Formula & Symmetry & Case & Theory & Remark & Result \\
\hline
F in the asymmetric 52.2° Σ75 GB with boundary planes (3 -4 0) and (2 -11 10) in CsCl-structure NiAl & - & lowest configuration found in the search, areal density 3.25 solute atoms/nm² & RPBE & not checked against measurements; the solute changed the boundary's structure; a lower structure may exist & segregation energy from its most stable site in bulk NiAl (negative if bound) (mean per solute atom) -3.19 eV \\
α-cristobalite SiO2(101) slab with single (Q3) silanols at a coverage of 4.9 nm⁻² & - & N atom (in C4H12NSi; bonded to H, C and Si; accepting an H bond from O, donating an H bond to O) of the adsorbed product of the step O-H* + SiH2(NHtBu)2 → O-SiH2(NHtBu)* + tBuNH2, surface concentration Γ = 0.61 nm⁻² & HSE06 ΔSCF on r2SCAN+rVV10 geometries & its lab check passed, but had no case like this; the product may have lower forms & core-level N 1s binding energy (from the vacuum level of the adsorbate-free surface, calibrated to one measured line) 404.08 eV \\
clean surface of InGaZnO4 in the amorphous phase & - & surface In atom (bonded to 4 O, and to C of the adsorbate; 1.1 Å below the adsorbate-free surface's top heavy atom) beside intact adsorbed AlMe3, surface concentration Γ = 0.86 nm⁻² & r2SCAN on r2SCAN+rVV10 geometries & one small patch, and a learned potential made the glass; at best metastable, as a reacted form is lower & Bader charge of In (ground state) 1.81 e; Bader charge of In (with the core hole, counting its charge) 2.23 e \\
reaction Ru(CH2CHCH2)(CH2CCH2)(cod)* → Ru(CH2CHCH2)(cod)* + CH2CCH2* on Ru(0001) & - & cod: 1,5-cyclooctadiene & optB88-vdW//rev-vdW-DF2 & this method puts whole depositions too far uphill; a bond is so stretched that an adsorbate may be little more than its pieces & reaction energy (each species adsorbed separately) -0.46 eV \\
gas-phase reaction AuMe3(NMe3) → AuMe3 + NMe3 & - & - & a collision-limit estimate on ωB97M(2)//PBE0-D3(BJ) & not checked against measurements & log10 of an upper bound on the high-pressure rate constant in s⁻¹ (200 °C) 4.8; log10 of an upper bound on the high-pressure rate constant in s⁻¹ (300 °C) 7.2; log10 of an upper bound on the high-pressure rate constant in s⁻¹ (400 °C) 8.8 \\
hexafluoroacetylacetone (enol) adsorbed on Si(100)-(2×1), with one OH and one H on each dimer, and every OH on the same side of the row & - & coverage 0.85 per nm², reacted: 1 of its O on 1 Si, 1 of its C on 1 Si, inserted into a surface bond, and in the adsorbate 1 O-H bond opened and 1 O-H bond formed, and in the surface 1 Si-Si bond opened & rev-vdW-DF2//r2SCAN+rVV10 & not checked against measurements; other products may be lower & reactive adsorption energy from the gas (negative if exothermic) -1.29 eV \\
one substitutional iodine atom on the titanium sublattice 4.6 Å beneath the Si/Ti-terminated (131) facet of TiSi₂ in the C54 structure & - & lattice parameters a < b < c & r2SCAN+rVV10 on rescaled rev-vdW-DF2 geometries & the same calculation in rev-vdW-DF2 missed its lab check on pure metals; metastable, as a structure with a displaced host atom lies lower & substitution energy (I taken from gaseous HI minus ½ H2, Ti returned to solid Ti) 6.82 eV \\
a free-standing (100) film of 6 cation layers cut from θ (C2/m) Al2O3 & - & indexed on a 11.8 × 2.9 × 5.6 Å cell, 2×1 cell, with 1 × (O added as a peroxide) on each face per 33 Å² cell & r2SCAN+rVV10 & not checked against measurements & mean bond length in cation layer 1 (counted from the surface, mean of both faces) 1.829 Å; mean bond length in cation layer 2 (counted from the surface, mean of both faces) 1.848 Å; mean bond length in cation layer 3 (counted from the surface, mean of both faces) 1.851 Å \\
orthorhombic TiPdSi & Pnma, #62 & DFT-r2SCAN optimised structure, b0 < a0 < c0 & PBEsol + Boltzmann transport with a constant mean free path & the same calculation in r2SCAN missed its lab check; a component's sign depends on the scattering that is assumed & ordinary weak-field Hall coefficient at 295 K (negative if electron-like) (field along a) -1.04 ×10⁻¹⁰ m³/C; ordinary weak-field Hall coefficient at 295 K (negative if electron-like) (field along b) 77.3 ×10⁻¹⁰ m³/C; ordinary weak-field Hall coefficient at 295 K (negative if electron-like) (field along c) 29.6 ×10⁻¹⁰ m³/C; ordinary weak-field Hall coefficient at 295 K (negative if electron-like) (averaged over directions) 35.3 ×10⁻¹⁰ m³/C \\
Cu(111) (clean surface) & - & C atom (bonded to 2 H, O and C) of intact adsorbed EtOH, surface concentration Γ = 1.14 nm⁻² & r2SCAN ΔSCF on r2SCAN+rVV10 geometries & the hole is probably overscreened in this small cell & core-level C 1s binding energy (from the Fermi level, calibrated to one measured line) 286.63 eV \\
amorphous HfO2 at zero adsorbate coverage & - & reaction Hf* + SiCl4(g) → [1 Si in Hf's place]* + HfCl4(g) at a top Hf atom (originally bonded to 5 O), 1.19 nm² surface cell & HSE06-D3(BJ)//r2SCAN+rVV10 & not checked against measurements; one patch of a glass that a learned potential made & reaction energy of the conversion -0.20 eV \\
beta-Si3N4 & P63/m & Sr on Si's site, in the growth that favours it most, with chemical potentials relative to the elements of -2.23 eV for Sr and -1.6 eV for Si & r2SCAN with HSE06 band edges + a polaron self-interaction correction & not converged with the cell's size; not checked against measurements & formation energy with Fermi level at valence band top (charge -1) 8.35 eV \\
bare Mo(110) & - & ordered monolayer of the phosphonic acid C8H19O3P (R-PO(OH)2 → RPO3* + H2, R = octyl), 4.09 molecules per nm², 2 per cell & r2SCAN+rVV10 on rev-vdW-DF2 geometries & not checked against measurements & reaction energy per molecule (from the uncoated surface and the gas, negative if favourable) -4.01 eV; work function of the uncoated surface 4.77 eV \\
elementary step SiH2N(C(CH3)(NCH3))(CH3)* → SiHN(C(CH3)(NCH3))(CH3)* + H* on the (111) surface of iridium & - & - & RPBE//rev-vdW-DF2 & not checked against measurements & reaction energy (each species adsorbed separately) -1.09 eV \\
monoclinic ordered Sc0.125Al0.875N & Cm, #8 & point defect C_Al, ordered-alloy cell, site 2a, N coordination number 4, mean interatomic distance to these N atoms 1.91 Å & G₀W₀@r2SCAN + r2SCAN relaxation energies & the host's gap may be too narrow; not converged with the cell's size; not checked against measurements & transition level above valence band (+1/-1) 3.66 eV; transition level above valence band (-1/-2) 5.44 eV \\
asymmetric Σ3 (77-5)/(-1 -1 11) tilt boundary about [1-10] in rock-salt-structured MgO & - & - & r2SCAN meta-GGA & a lower structure may exist & radius of the largest interstitial hole, to the nearest nucleus 2.13 Å \\